Simulation summary

compound & space group & case & method & remark & result \\
\hline
fluorinated monoclinic HfO2(-111), with 18.3 F per nm² & - & F atom (bonded to C; F-C 1.35 Å) of intact adsorbed hexafluorobutadiene, coverage 0.76 per nm² & PBEsol ΔSCF on r2SCAN+rVV10 geometries & not checked against measurements; the surface is metastable, as it has a lower form & core-level F 1s binding-energy shift (relative to F bonded to C in gaseous C4F6, 1.35 Å from its heavy neighbour) -0.68 eV \\
reaction 5 MoCl5(g) + 37/4 SiH2Cl2(g) → Mo5Si3(s) + 25/4 SiCl4(g) + 37/2 HCl(g) & - & - & CCSD(T) with measured sublimation enthalpies and rev-vdW-DF2's formation energy of the solid & - & reaction enthalpy at 298 K -14.04 eV \\
4H-SiC & - & chlorine–boron complex (ClC–BSi), 4H polytype, charge +1, spin 1/2, on the hexagonal site of C and the quasi-cubic site of Si, about C1 symmetry, nucleus: Si with 3 C at 1.83 Å, 1 Cl at 2.48 Å and 3 Si at 2.64 Å, with the most spin & DD-PBE0 on HSE06 geometries & - & net spin on the atom (in its Voronoi cell) 0.304 electrons \\
beta-Si3N4 & - & vacancy–hafnium complex (VN–HfSi), N site with Si coordination number 3 and average bond distance 1.73 Å, supercell moment 1 μB for charge 0, 0 μB for charge -1 & DD-r2SCAN & - & transition level above valence band (0/-1) 3.53 eV; transition level below conduction band (0/-1) 3.42 eV \\
amorphous oxide of In and Zn in the atomic ratio 1:2 & - & In atom (bonded to 5 O; 3.25 Å from the defect) at an O vacancy holding one H (charge +1; as H on metal; the missing O was bonded to 2 In and 1 Zn; nearest metals Zn at 1.8 Å, In at 2.0 Å, In at 2.3 Å, In at 3.2 Å and Zn at 3.5 Å) & HSE06 on r2SCAN geometries & such values missed their lab check, which had only other elements; a learned potential made the glass & quadrupole coupling C_Q of ¹¹⁵In 155 MHz \\
HfZrO4 & Pc & lanthanum incorporated on the hafnium sublattice (LaHf), total magnetization (μB): 1 for q = 0, 0 for q = -1 & HISS & the same atoms are lower as another defect; the host also self-traps holes; such barriers missed their lab check, and real ones can be far lower & classical capture barrier from the configuration-coordinate curves (hole capture at charge -1) 0.00 eV; Marcus capture barrier (hole capture at charge -1) 0.01 eV \\
Pb2ZrTiO6 & R3m & interstitial Mn, with the pure elements as reservoirs & rev-vdW-DF2 with HSE06 band edges & a lower state may be missing; not checked against measurements & formation energy with Fermi level in mid gap -0.06 eV; most stable charge with Fermi level in mid gap 3 e \\
C & Fd-3m & cobalt substitutional (CoC), total magnetization (μB): 1 for q = 0, 2 for q = -1 & HISS & this method missed its lab check & transition level above valence band (0/-1) 3.50 eV; transition level below conduction band (0/-1) 2.52 eV \\
AgCl (100) & - & reaction Ag* + Cl* + H(Me2amd)(g) → Ag(Me2amd)* + HCl(g) (Me2amd = N,N'-dimethylacetamidinate) at a top Ag atom (originally bonded to 4 Cl), 1.81 nm² surface cell & RPBE//r2SCAN+rVV10 & not checked against measurements; the whole slab distorted, so it may not be the real surface & reaction energy of the ligand's uptake 1.06 eV \\
Dy2O3 & Ia-3 & Pd on Dy's site, on the 8a site with 6 O neighbours at a mean 2.28 Å & HSE06 & a charge may not be stable; the carriers may be the host's own; a further charge may be stable & highest stable charge 3 e \\
ZnS & F-43m & interstitial Ag at the Zn core of the 30° Shockley partial, Burgers vector 1/6⟨112⟩, line along ⟨110⟩, glide plane (111), core structure: glide set, unreconstructed, one defect per 15.2 Å of line & r2SCAN & - & distance from Ag to its nearest atom (in the bulk, charge +1) 2.56 Å; Löwdin charge of Ag (in the bulk, charge +1) 0.56 e \\
cubic InP & F-43m & phosphorus-on-indium antisite (PIn), charge +1, spin 1/2, about C3v symmetry, nucleus: In with 4 P at 2.56 Å, 6.46 Å from the atom with the most spin, mean of 3 alike & HSE06 & its structure isn't quite that of the measured centre & net spin on the atom (in its Voronoi cell) 0.006 electrons; net s spin on the atom (in its PAW sphere) 0.002 electrons; net p spin on the atom (in its PAW sphere) 0.004 electrons; net d spin on the atom (in its PAW sphere) 0.001 electrons \\
alpha-Al2O3 & R-3c & hafnium–calcium complex (HfAl–CaAl), charge -1, spin 1/2, about C3 symmetry, nucleus: Al with 6 O at 1.85 to 1.98 Å, 5.12 Å from the atom with the most spin, mean of 3 alike & r2SCAN on HSE06 geometries & the isotropic part lacks core polarization & isotropic ²⁷Al hyperfine coupling a 2.50 MHz; axial ²⁷Al hyperfine coupling b (A∥ = a + 2b) 0.21 MHz \\
zinc-blende ZnSe & - & cobalt incorporated on the zinc sublattice (CoZn), lowest-energy configuration for each charge state & DD-r2SCAN & not checked against measurements & relaxation volume (charge 0) -0.7 Å³; slope of the formation energy with tensile biaxial strain in the (001) plane (charge 0) 2 meV/%; slope of the formation energy with tensile strain under uniaxial stress along [110] (charge 0) 1 meV/% \\
w-AlN with 6.25% Zr and 2.08% compensating vacancies on the cation sublattice & - & Al44Zr3N48 SQS (one configuration), (0001) film strained biaxially by +2%, homogeneous +P to -P or reverse switching through the layered hexagonal structure & LDA & not checked against measurements & switching barrier 167.8 meV per formula unit; energy of the reversed state relative to the start, with the dopants left in place 0.1 meV per formula unit; spontaneous polarization (half the charge switched along c) 114.5 μC/cm² \\
Br-terminated Si(100)-(2×1) (one Br per dimer atom) & - & surface Br atom (bonded to Ga of the adsorbate; 2.7 Å above the adsorbate-free surface's top heavy atom) beside reacted GaMe3 (split into C2H6BrGa (with Br from the slab, with no bond to the surface) and CH3 (on Si)), surface coverage 0.85 nm⁻² & r2SCAN on r2SCAN+rVV10 geometries & other products may be lower & Bader charge of Br (ground state) -0.58 e; Bader charge of Br (with the core hole, counting its charge) 0.13 e \\
H/Ge(001)-(2×1), H-covered everywhere but the reaction site & - & reaction H2O(g) → OH* + H* (dissociative adsorption; OH goes to the Sn atom and H to the Ge atom) at the two atoms of one dimer (bare Ge and bare Sn), 2.56 nm² surface cell & HSE06-D3(BJ)//r2SCAN+rVV10 & r2SCAN+rVV10 missed its lab check on barriers & activation barrier (from the adsorbed state) 1.11 eV; transition-state energy (relative to the separated reactants) 0.57 eV; reverse barrier 1.46 eV \\
near-interface Hf_In in an a-HfO2/a-In2O3 stack & - & 1.2 Å from interface 1 in a-In2O3, coordinated by 5 O & HISS & one site in one model; shallow levels aren't counted & stable charge across the gap of amorphous In2O3 1 e \\
Si–O bond cleavage in the silicon oxynitride cluster model Si(NH2)(OH)2-OSiH3 by H2F3⁻ in aqueous solution & - & 3 added explicit waters, c(etchant) = 1 mol/L, along the associative path & r2SCAN-D4/SMD//B3LYP-D4 & this method missed its lab check; the change with temperature is unreliable; probably overstates the barrier, as another protonated group would leave first & log10 of the Eyring rate per bond in s⁻¹ (80 °C, 1 mol/L of etchant) 6.7 \\
reaction Ru(CH2CHCHCH2)(PhEt)* + O* → Ru(CH2CHCCH2)(PhEt)* + OH* on Ru(10-15) precovered with 5.9 O per nm² & - & 1.69 nm² cell, PhEt: ethylbenzene & optB88-vdW//rev-vdW-DF2 & the same calculation in rev-vdW-DF2 missed its lab check on clean surfaces' barriers; the layer rearranges into a higher form than its reference, and a lower one may exist; the search may have missed a lower arrangement of the layer; the clean surface's cell may differ in width & energy of the transition state less that on the clean surface, both relative to the gas 1.84 eV \\
amorphous In-Ga-Zn-O (In:Ga:Zn = 3:2:1) & - & O atom (bonded to 1 In, 1 Ga and 1 Zn; 3.15 Å from the defect) at an O vacancy with one H 2.9 Å away (charge -1; as H on metal; the missing O was bonded to 1 In, 1 Ga and 2 Zn; the metals nearest to the vacant site are Ga at 1.7 Å, In at 1.9 Å, Zn at 2.2 Å, Zn at 2.3 Å and In at 3.6 Å) & r2SCAN & such values missed their lab check; a learned potential made the glass; it may ionize in a larger cell; metals trap two of the electrons, and in HSE06 such forms are almost never as stable as charge +1 & quadrupole coupling C_Q of ¹⁷O 4.70 MHz; field-gradient asymmetry η 0.87 \\
amorphous oxide of Ga and Zn in the atomic ratio 1:1 & - & O atom (bonded to 2 Ga and 1 Zn; 2.89 Å from the defect) at an O vacancy (charge 0; the missing O was bonded to 1 Ga and 2 Zn; nearest metals Zn at 1.4 Å, Ga at 1.7 Å, Zn at 1.9 Å, Ga at 3.1 Å and Ga at 3.4 Å) & r2SCAN & such values missed their lab check; a learned potential made the glass & quadrupole coupling C_Q of ¹⁷O 4.60 MHz; field-gradient asymmetry η 0.30 \\
elementary step RhCl(CO)2* → Rh(CO)2* + Cl* on the Rh-precovered (20.2 per nm²) Si-terminated RhSi(011) surface of MnP type, axes b < a < c & - & surface cell area 1.58 nm² & rev-vdW-DF2 & this method missed its lab check on clean surfaces' barriers; the surface itself rearranges; an adsorbed state may be short-lived; it may split as it lands & activation barrier from the adsorbed reactant 0.06 eV \\
amorphous oxide of In and Zn in the atomic ratio 1:1 & - & In atom (bonded to 6 O; 3.97 Å from the defect) at an O vacancy holding two H (charge 0; as two H on metals; the missing O was bonded to 3 In; nearest metals In at 1.9 Å, In at 2.3 Å, In at 2.4 Å, Zn at 3.2 Å and Zn at 3.3 Å) & r2SCAN & such values missed their lab check, which had only other elements; a learned potential made the glass; includes a lasting rearrangement of the glass & quadrupole coupling C_Q of ¹¹⁵In 110 MHz; field-gradient asymmetry η 0.36 \\
(101) face of α-cristobalite (SiO2) bearing 4.9 single silanols (≡Si–OH) per square nanometre & - & reaction La-O-H* + GaMe3 → La-O-GaMe2* + CH4 (next cycle's ligand exchange; following O-H* + LaCp3 → O-La(C5H5)2* + CpH and then O-La(C5H5)2* + H2O → O-La(C5H5)(OH)* + CpH and then O-La(C5H5)(OH)* + H2O → O-La(OH)2* + CpH; the grafted La is bonded to two O and two OH of the surface), 1.63 nm² supercell & r2SCAN+rVV10 & the starting surface has a lower form & length of the new Ga-O bond in the product 1.78 Å \\
Ni3Si & Pm-3m & cleavage on the (111) plane, L12, cleavage-plane spacing 2.00 Å, symmetric Ni/Si mixed termination & RPBE on rescaled r2SCAN geometries & not checked against measurements; may be of another magnetic state & relaxed work of separation (both faces together, in the 1×1 cell) 3.42 J/m²; rigid work of separation (both faces together, unrelaxed) 3.44 J/m²; peak traction (in rigid separation, estimated at r2SCAN's peak opening) 27.5 GPa \\
clean (110) surface of tungsten & - & Si atom (bonded to N and 3 C) of intact adsorbed SiMe3(NEt2), surface coverage 0.88 nm⁻² & PBEsol ΔSCF on r2SCAN+rVV10 geometries & its lab check passed, but had no case like this; the hole is probably overscreened in this small cell & core-level Si 2p3/2 binding energy (from the Fermi level, calibrated to one measured line) 101.18 eV \\
aqueous-phase scission of the silicon–germanium bond in SiH2(GeH3)-GeH3 (a molecular model for SiGe) by the F⁻ ion & - & 1 extra explicit H2O, 1 M etchant, associative mechanism & ωB97M-V/C-PCM//B3LYP-D4 & this method missed its lab check; with so few waters the separated reactants lie too high, so the etchant seems too reactive & Gibbs energy of the product complex relative to the separated reactants (25 °C) -67.9 kJ/mol \\
slab model of the orthorhombic Pca21 ZrO2 (111) surface (free-standing, 5 cation layers) & - & polar axis [001], H2O-covered surfaces (4 H2O/46 Å² each) & PBEsol on r2SCAN+rVV10 geometries & not checked against measurements; some molecules are loosely bound and turn easily; sensitive to the arrangement of H & vacuum level at the polarization's positive face minus that at its negative face -1.07 eV \\
V_O with 2 added F near the a-La2O3/a-SiO2 interface & - & z = 1.8 Å into amorphous La2O3, with z = 0 at interface 1 & HSE06 & one site in one model; includes a wider rearrangement of the stack; involves a charge at which the stack's own anions bond to each other; this method missed its lab check & transition level above valence band of amorphous La2O3 (+2/0) 1.66 eV \\
insertion WOF4(g) + SiHCl(g) → WO(SiHClF)F3(g) & - & - & collision theory for hard spheres 5 Å across & not checked against measurements; no saddle was found, and the real rate may be far lower; may be far slower at low pressure; a second search found a slower path, over a saddle & log10 of an upper bound on the rate constant in cm³ molecule⁻¹ s⁻¹ (100 °C, high-pressure limit) -9.5; log10 of an upper bound on the rate constant in cm³ molecule⁻¹ s⁻¹ (200 °C, high-pressure limit) -9.5; log10 of an upper bound on the rate constant in cm³ molecule⁻¹ s⁻¹ (300 °C, high-pressure limit) -9.4; log10 of an upper bound on the rate constant in cm³ molecule⁻¹ s⁻¹ (400 °C, high-pressure limit) -9.4 \\
the reaction ZrBr2* + H* → ZrBr* + HBr* on Si-terminated ZrSi2(021) (axes c < a < b) & - & - & harmonic transition-state theory on RPBE//rev-vdW-DF2 & only an estimate, as no saddle converged & log10 of the forward rate constant in s⁻¹ (200 °C, per site at unit coverages) -6.5; log10 of the forward rate constant in s⁻¹ (300 °C, per site at unit coverages) -3.0; log10 of the forward rate constant in s⁻¹ (400 °C, per site at unit coverages) -0.5; log10 of the backward rate constant in s⁻¹ (300 °C, per site at unit coverages) 12.9 \\